Calculated properties

When Sr2RhPd4Sb3 in P-4m2 is calculated with r2SCAN, the V_zz at the Sr nucleus is -1.26 ×10²¹ V/m², the asymmetry parameter of the electric field gradient at Sr is 0.59, the modulus of the strontium nuclear quadrupole coupling e²Qq/h is 9.27 MHz, the maximum strontium nuclear quadrupole resonance (NQR) frequency is 1.50 MHz, the V_zz at the Rh nucleus is -0.68 ×10²¹ V/m² and the asymmetry parameter of the electric field gradient at Rh is 0.00. We ran r²SCAN+rVV10 on C16H14CuO6 in P2_1/c and found that its V_zz at the Cu nucleus is -16.9 ×10²¹ V/m², its asymmetry parameter of the electric field gradient at Cu is 0.45, its modulus of the copper nuclear quadrupole coupling e²Qq/h is 90.0 MHz and its maximum copper nuclear quadrupole resonance (NQR) frequency is 46.5 MHz. We ran r²SCAN+U on Ba3Ti2VO8 in P-3m1 and found that its V_zz at the Ti nucleus is -4.73 ×10²¹ V/m², its asymmetry parameter of the electric field gradient at Ti is 0.00, its modulus of the titanium nuclear quadrupole coupling e²Qq/h is 28.2 MHz, its maximum titanium nuclear quadrupole resonance (NQR) frequency is 6.05 MHz, its V_zz at the V nucleus is -1.12 ×10²¹ V/m² and its asymmetry parameter of the electric field gradient at V is 0.01. We ran r²SCAN+U on Ba2Cu2CoAmO7 in Pmm2 and found that its V_zz at the Ba nucleus is -9.04 ×10²¹ V/m², its asymmetry parameter of the electric field gradient at Ba is 0.95, its modulus of the barium nuclear quadrupole coupling e²Qq/h is 51.6 MHz, its maximum barium nuclear quadrupole resonance (NQR) frequency is 29.4 MHz, its V_zz at the Cu nucleus is -11.6 ×10²¹ V/m² and its asymmetry parameter of the electric field gradient at Cu is 0.29.